First-principles data

r²SCAN+rVV10 predicts that the band of the rock of CH3 bonded to C (the 2nd highest in wavenumber of 3 such; 3 modes per cell) at the reacting site before the step O-H* + O-Hf(NEtMe)3* → (O)2Hf(NEtMe)2* + HNEtMe (earlier: Hf(NEtMe)4 binds at O-H and loses NEtMe as HNEtMe) on amorphous SiO2 with 4.1 OH/nm² (cell covering 1.5 square nanometres) (remark: not checked against measurements; one small patch, and a learned potential made the glass) has an infrared intensity (per cell, field normal to the surface) of 37 km/mol.
DFT (PBEsol) gives the band of the antisymmetric C-H stretch of CH3 bonded to N (the lower in wavenumber of 2 such; one mode per cell) at the reacting site after the step Hf(NEtMe)4 → Hf(NEtMe)3* + NEtMe* on p(2×2) buckled-dimer reconstruction of clean Si(100) (cell covering 1.2 square nanometres) (remark: not checked against measurements; the product may have lower forms) an infrared intensity (per cell, field normal to the surface) of 4.3 km/mol.
r²SCAN+rVV10 gives the band of the antisymmetric N-H stretch of weakly hydrogen-bonded NH2 bonded to Si (2 modes per cell) at the reacting site before the step N-H* + SiMe3Cl → N-SiMe3* + HCl on β-Si3N4(0001) surface terminated with 6.0 NH2 and 6.0 NH per nm² (cell covering 1.5 square nanometres) (remark: not checked against measurements) an infrared intensity (per cell, field normal to the surface) of 7.4 km/mol.
DFT (PBEsol) predicts that the band of the bend of OH bonded to three Al (the lower in wavenumber of 2 such; 7 modes per cell) on hydroxylated (0001) surface of α-Al2O3 at OH coverages of 5.1 nm⁻² (terminal) and 5.1 nm⁻² (bridging) (cell covering 1.4 square nanometres) (remark: not checked against measurements) has an infrared intensity (per cell, field normal to the surface) of 10 km/mol.
DFT (PBEsol) predicts that the band of the antisymmetric Si-C stretch of CH3 bonded to Si (mixed with the rock of CH3 bonded to Si; one mode per cell) at the reacting site after the step O-H* + SiMe3(NMe2) → O-SiMe3* + HNMe2 on hydroxylated monoclinic HfO2(001) (bridging OH density 7.6 nm⁻²) (cell covering 1.1 square nanometres) (remark: not checked against measurements; the product may have lower forms; rough, from few k-points) has an infrared intensity (per cell, summed over both in-plane directions) of 1.9 km/mol.